First-principles data

At the DFT-r2SCAN level, CaPt3In2 (P6/mmm, no. 191) shows an ε″ (interband, 0.5 eV) of 19, an ε″ (interband, 0.75 eV) of 39, an ε″ (interband, 1 eV) of 45, an ε″ (interband, 1.25 eV) of 24, an ε″ (interband, 1.5 eV) of 19 and an ε″ (interband, 2 eV) of 14.

According to DFT-r2SCAN, Ca6Ga2NF (Fm-3m, no. 225) has an ε″ (interband, 3 eV) of 12 and an ε″ (interband, 5 eV) of 5.4.

According to DFT-r2SCAN, Y7Rh2S2 (Imm2, no. 44) has an ε″ (interband, 0.5 eV) of 49, an ε″ (interband, 0.75 eV) of 41, an ε″ (interband, 1 eV) of 32, an ε″ (interband, 1.25 eV) of 25, an ε″ (interband, 1.5 eV) of 18 and an ε″ (interband, 2 eV) of 11.

According to DFT-r2SCAN, Ca12Ag6Sn (Im-3) has an ε″ (interband, 0.5 eV) of 100, an ε″ (interband, 0.75 eV) of 61, an ε″ (interband, 1 eV) of 30, an ε″ (interband, 1.25 eV) of 18, an ε″ (interband, 1.5 eV) of 14 and an ε″ (interband, 2 eV) of 11.

At the DFT-r2SCAN level, La2YZn2Ga2 (R-3m, no. 166) shows an ε″ (interband, 3 eV) of 12 and an ε″ (interband, 5 eV) of 9.0.

At the DFT-r2SCAN level, Sc2Hf3TaN6 (C2/m, no. 12) shows an ε″ (interband, 0.5 eV) of 43, an ε″ (interband, 0.75 eV) of 111, an ε″ (interband, 1 eV) of 45, an ε″ (interband, 1.25 eV) of 17, an ε″ (interband, 1.5 eV) of 8.3 and an ε″ (interband, 2 eV) of 2.8.

At the DFT-r2SCAN level, MnFe2Ru (I4/mmm, no. 139) shows an ε″ (interband, 3 eV) of 22 and an ε″ (interband, 5 eV) of 8.1.

At the DFT-r2SCAN level, Ca3Mg2In2 (Immm) shows an ε″ (interband, 0.5 eV) of 32, an ε″ (interband, 0.75 eV) of 26, an ε″ (interband, 1 eV) of 42, an ε″ (interband, 1.25 eV) of 32, an ε″ (interband, 1.5 eV) of 27 and an ε″ (interband, 2 eV) of 15.

According to r²SCAN+rVV10, SrSb (P-62m, no. 189) has an ε″ (interband, 3 eV) of 5.4 and an ε″ (interband, 5 eV) of 9.1.

At the DFT-r2SCAN level, ScPd2Sb (Pmmn, no. 59) shows an ε″ (interband, 0.5 eV) of 30, an ε″ (interband, 0.75 eV) of 26, an ε″ (interband, 1 eV) of 25, an ε″ (interband, 1.25 eV) of 26, an ε″ (interband, 1.5 eV) of 28 and an ε″ (interband, 2 eV) of 20.

According to DFT-r2SCAN, NaZnSb (P4/nmm, no. 129) has an ε″ (interband, 0.5 eV) of 0.33, an ε″ (interband, 0.75 eV) of 0.33, an ε″ (interband, 1 eV) of 0.38, an ε″ (interband, 1.25 eV) of 0.56, an ε″ (interband, 1.5 eV) of 0.70 and an ε″ (interband, 2 eV) of 4.2.

According to DFT-r2SCAN, NbV4Mo3 (Pmmm) has an ε″ (interband, 0.5 eV) of 89, an ε″ (interband, 0.75 eV) of 37, an ε″ (interband, 1 eV) of 29, an ε″ (interband, 1.25 eV) of 27, an ε″ (interband, 1.5 eV) of 27 and an ε″ (interband, 2 eV) of 29.

According to DFT-r2SCAN, Y4AlSi3 (Pmm2, no. 25) has an ε″ (interband, 3 eV) of 13 and an ε″ (interband, 5 eV) of 8.7.

At the DFT-r2SCAN level, ScZnSn2 (P4/mmm, no. 123) shows an ε″ (interband, 3 eV) of 15 and an ε″ (interband, 5 eV) of 7.3.

At the r²SCAN+rVV10 level, NbRuTe (R-3m, no. 166) shows an ε″ (interband, 0.5 eV) of 12, an ε″ (interband, 0.75 eV) of 0.12, an ε″ (interband, 1 eV) of 1.3, an ε″ (interband, 1.25 eV) of 3.4, an ε″ (interband, 1.5 eV) of 8.6 and an ε″ (interband, 2 eV) of 12.

At the r²SCAN+rVV10 level, Sr4SbP2 (I-42d, no. 122) shows an ε″ (interband, 3 eV) of 10 and an ε″ (interband, 5 eV) of 9.1.

According to DFT-r2SCAN, Y2Zn3Sn (Pmm2, no. 25) has an ε″ (interband, 0.5 eV) of 47, an ε″ (interband, 0.75 eV) of 25, an ε″ (interband, 1 eV) of 20, an ε″ (interband, 1.25 eV) of 20, an ε″ (interband, 1.5 eV) of 20 and an ε″ (interband, 2 eV) of 13.

According to DFT-r2SCAN, Sr3Pd2Ge3 (Cmcm, no. 63) has an ε″ (interband, 3 eV) of 7.2 and an ε″ (interband, 5 eV) of 5.4.

According to DFT-r2SCAN, Sr2RhPt3 (R-3m, no. 166) has an ε″ (interband, 3 eV) of 8.6 and an ε″ (interband, 5 eV) of 6.4.

At the DFT-r2SCAN level, Ru6GaAl5 (Immm, no. 71) shows an ε″ (interband, 3 eV) of 12 and an ε″ (interband, 5 eV) of 5.6.

According to r²SCAN+rVV10, ordered RuI1.5Br1.5 (Pm, no. 6) has an ε″ (interband, 0.5 eV) of 3.2, an ε″ (interband, 0.75 eV) of 2.9, an ε″ (interband, 1 eV) of 1.1, an ε″ (interband, 1.25 eV) of 1.1, an ε″ (interband, 1.5 eV) of 3.8 and an ε″ (interband, 2 eV) of 5.4.

According to DFT-r2SCAN, SrRuSi2 (P21/m) has an ε″ (interband, 0.5 eV) of 40, an ε″ (interband, 0.75 eV) of 24, an ε″ (interband, 1 eV) of 16, an ε″ (interband, 1.25 eV) of 14, an ε″ (interband, 1.5 eV) of 12 and an ε″ (interband, 2 eV) of 13.

According to DFT-r2SCAN, Ni4PdPt4 (I4/mmm, no. 139) has an ε″ (interband, 3 eV) of 12 and an ε″ (interband, 5 eV) of 5.1.

At the DFT-r2SCAN level, DyPt2Si (Pnma, no. 62) shows an ε″ (interband, 0.5 eV) of 39, an ε″ (interband, 0.75 eV) of 28, an ε″ (interband, 1 eV) of 21, an ε″ (interband, 1.25 eV) of 22, an ε″ (interband, 1.5 eV) of 21 and an ε″ (interband, 2 eV) of 21.